| Crystal | Space group | Case | Theory | Remark | Result |
|---|---|---|---|---|---|
| ScCu2Si2 | I4/mmm | r2SCAN structure | PBEsol + Boltzmann transport with a constant mean free path | the same calculation in r2SCAN missed its lab check | apparent carrier density from the size of the mean Hall coefficient at 295 K 3.81 ×10²² cm⁻³; Hall mobility at 295 K per nm of mean free path 0.902 cm²/(V s) |
| YCoGe₂ (yttrium cobalt germanide) | Cmcm | structure optimized with r2SCAN, axes chosen so that b > a > c | LAK + Boltzmann transport with a constant mean free path | the same calculation in r2SCAN missed its lab check; so anisotropic that a polycrystal's value can lie far from the mean | apparent carrier density from the size of the mean Hall coefficient at 295 K 3.96 ×10²² cm⁻³; Hall mobility at 295 K per nm of mean free path 1.15 cm²/(V s) |
| LaAuSb (lanthanum gold antimonide) | P6₃/mmc | cell and coordinates from the r²SCAN meta-GGA | r2SCAN with spin–orbit coupling + Boltzmann transport with a constant mean free path | the same calculation in r2SCAN missed its lab check; without dispersion, so weakly bound layers or chains may lie too far apart; its Fermi surface is small, so slight doping could change this greatly | apparent carrier density from the size of the mean Hall coefficient at 295 K 0.0205 ×10²² cm⁻³; Hall mobility at 295 K per nm of mean free path 7.30 cm²/(V s) |
| Ta-Ga compound Ta₃Ga₂ | P4/mbm | cell and coordinates from the r²SCAN meta-GGA | LAK + Boltzmann transport with a constant mean free path | the same calculation in r2SCAN missed its lab check; so anisotropic that a polycrystal's value can lie far from the mean | apparent carrier density from the size of the mean Hall coefficient at 295 K 2.44 ×10²² cm⁻³; Hall mobility at 295 K per nm of mean free path 1.35 cm²/(V s) |
| W₃Ni₂N (tungsten nickel nitride) | P4₁32 | cell and coordinates from the r²SCAN meta-GGA | HSE06 + Boltzmann transport with a constant mean free path | the same calculation in r2SCAN missed its lab check | apparent carrier density from the size of the mean Hall coefficient at 295 K 1.10 ×10²² cm⁻³; Hall mobility at 295 K per nm of mean free path 1.41 cm²/(V s) |
| YPd2Ge | Pnma | r2SCAN structure, axes c < b < a | LAK + Boltzmann transport with a constant mean free path | the same calculation in r2SCAN missed its lab check; so anisotropic that a polycrystal's value can lie far from the mean | apparent carrier density from the size of the mean Hall coefficient at 295 K 2.58 ×10²² cm⁻³; Hall mobility at 295 K per nm of mean free path 0.750 cm²/(V s) |
| Ca-Pt compound Ca₅Pt₂ | C2/c | structure optimized with r2SCAN, axes chosen so that a > c > b | HSE06 + Boltzmann transport with a constant mean free path | the same calculation in r2SCAN missed its lab check | apparent carrier density from the size of the mean Hall coefficient at 295 K 1.31 ×10²² cm⁻³; Hall mobility at 295 K per nm of mean free path 1.81 cm²/(V s) |
| HfV2H4 | I41/a | r2SCAN structure | LAK + Boltzmann transport with a constant mean free path | the same calculation in r2SCAN missed its lab check | apparent carrier density from the size of the mean Hall coefficient at 295 K 8.61 ×10²² cm⁻³; Hall mobility at 295 K per nm of mean free path 0.511 cm²/(V s) |
| ThSi2-type BaGe₂ | I4₁/amd | cell and coordinates from the r²SCAN meta-GGA | HSE06 + Boltzmann transport with a constant mean free path | the same calculation in r2SCAN missed its lab check | apparent carrier density from the size of the mean Hall coefficient at 295 K 1.48 ×10²² cm⁻³; Hall mobility at 295 K per nm of mean free path 1.27 cm²/(V s) |
| CrB-type AlHf | Cmcm | DFT-r2SCAN optimised structure, a0 < c0 < b0 | LAK + Boltzmann transport with a constant mean free path | the same calculation in r2SCAN missed its lab check; so anisotropic that a polycrystal's value can lie far from the mean | apparent carrier density from the size of the mean Hall coefficient at 295 K 1.24 ×10²² cm⁻³; Hall mobility at 295 K per nm of mean free path 4.03 cm²/(V s) |
| La-Au-Al compound LaAuAl | Pnma | structure optimized with r2SCAN, axes chosen so that a > c > b | LAK + Boltzmann transport with a constant mean free path | the same calculation in r2SCAN missed its lab check | apparent carrier density from the size of the mean Hall coefficient at 295 K 5.74 ×10²² cm⁻³; Hall mobility at 295 K per nm of mean free path 0.601 cm²/(V s) |
| Ca3Ag8 | Im-3m | r2SCAN structure | HSE06 + Boltzmann transport with a constant mean free path | the same calculation in r2SCAN missed its lab check | apparent carrier density from the size of the mean Hall coefficient at 295 K 1.76 ×10²² cm⁻³; Hall mobility at 295 K per nm of mean free path 1.79 cm²/(V s) |
| Au-Cd compound Au₃Cd₅ | I4/mcm | cell and coordinates from the r²SCAN meta-GGA | PBEsol + Boltzmann transport with a constant mean free path | the same calculation in r2SCAN missed its lab check | apparent carrier density from the size of the mean Hall coefficient at 295 K 1.20 ×10²² cm⁻³; Hall mobility at 295 K per nm of mean free path 2.30 cm²/(V s) |
| Ba₃Ge₅ (barium germanide) | Cmcm | r2SCAN-relaxed structure, b < a < c | HSE06 + Boltzmann transport with a constant mean free path | the same calculation in r2SCAN missed its lab check | apparent carrier density from the size of the mean Hall coefficient at 295 K 3.06 ×10²² cm⁻³; Hall mobility at 295 K per nm of mean free path 0.557 cm²/(V s) |
| Zr3O | R-3c | r2SCAN structure | r2SCAN + Boltzmann transport with a constant mean free path | this method missed its lab check; the bands' parts of the mean Hall coefficient nearly cancel, so unequal scattering could change even its sign; so anisotropic that a polycrystal's value can lie far from the mean | apparent carrier density from the size of the mean Hall coefficient at 295 K 1.33 ×10²² cm⁻³; Hall mobility at 295 K per nm of mean free path 1.38 cm²/(V s) |
| ilmenite-type AgBiO₃ | - | cell and coordinates from the r²SCAN meta-GGA | PBEsol + Boltzmann transport with a constant mean free path | the same calculation in r2SCAN missed its lab check | apparent carrier density from the size of the mean Hall coefficient at 295 K 0.357 ×10²² cm⁻³; Hall mobility at 295 K per nm of mean free path 1.33 cm²/(V s) |
| CaPtIn | Pnma | r2SCAN structure, axes b < a < c | HSE06 + Boltzmann transport with a constant mean free path | the same calculation in r2SCAN missed its lab check; so anisotropic that a polycrystal's value can lie far from the mean | apparent carrier density from the size of the mean Hall coefficient at 295 K 5.11 ×10²² cm⁻³; Hall mobility at 295 K per nm of mean free path 0.738 cm²/(V s) |
| Cl₆NSc₄ | Pbam | structure optimized with r2SCAN, axes chosen so that b > a > c | LAK + Boltzmann transport with a constant mean free path | the same calculation in r2SCAN missed its lab check; so anisotropic that a polycrystal's value can lie far from the mean; numerically unsure, as it hardly conducts in one direction | apparent carrier density from the size of the mean Hall coefficient at 295 K 0.188 ×10²² cm⁻³ |
| La₃Pd₄Si₄ (lanthanum palladium silicide) | Immm | crystal structure from r²SCAN, cell edges a, b, c in order of increasing length | LAK + Boltzmann transport with a constant mean free path | the same calculation in r2SCAN missed its lab check; so anisotropic that a polycrystal's value can lie far from the mean | apparent carrier density from the size of the mean Hall coefficient at 295 K 3.31 ×10²² cm⁻³; Hall mobility at 295 K per nm of mean free path 1.05 cm²/(V s) |
| LaNi₂Ge₂ (lanthanum nickel germanide) | I4/mmm | cell and coordinates from the r²SCAN meta-GGA | r2SCAN with spin–orbit coupling + Boltzmann transport with a constant mean free path | the same calculation in r2SCAN missed its lab check | apparent carrier density from the size of the mean Hall coefficient at 295 K 4.47 ×10²² cm⁻³; Hall mobility at 295 K per nm of mean free path 1.23 cm²/(V s) |
| Heusler AlHfPd₂ | - | cell and coordinates from the r²SCAN meta-GGA | PBEsol + Boltzmann transport with a constant mean free path | the same calculation in r2SCAN missed its lab check; the lattice has imaginary phonons at 295 K in one or more functionals | apparent carrier density from the size of the mean Hall coefficient at 295 K 45.4 ×10²² cm⁻³; Hall mobility at 295 K per nm of mean free path 0.125 cm²/(V s) |
| GeNV₃ | Cmcm | DFT-r2SCAN optimised structure, a0 < c0 < b0 | r2SCAN + Boltzmann transport with a constant mean free path | this method missed its lab check; a lower, magnetic state may exist | apparent carrier density from the size of the mean Hall coefficient at 295 K 5.48 ×10²² cm⁻³; Hall mobility at 295 K per nm of mean free path 0.970 cm²/(V s) |
| TaIrTe₄ (tantalum iridium telluride) | Pmn2₁ | crystal structure from r²SCAN, cell edges a, b, c in order of increasing length | r2SCAN with spin–orbit coupling + Boltzmann transport with a constant mean free path | the same calculation in r2SCAN missed its lab check; without dispersion, so weakly bound layers or chains may lie too far apart; its Fermi surface is small, so slight doping could change this greatly; so anisotropic that a polycrystal's value can lie far from the mean; numerically unsure, as it hardly conducts in one direction | apparent carrier density from the size of the mean Hall coefficient at 295 K 0.0241 ×10²² cm⁻³ |
| Ni-Nb-Al compound Ni₂NbAl | Fm3̄m | cell and coordinates from the r²SCAN meta-GGA | r2SCAN + Boltzmann transport with a constant mean free path | this method missed its lab check; the lattice has imaginary phonons at 295 K in one or more functionals | apparent carrier density from the size of the mean Hall coefficient at 295 K 2.08 ×10²² cm⁻³; Hall mobility at 295 K per nm of mean free path 2.39 cm²/(V s) |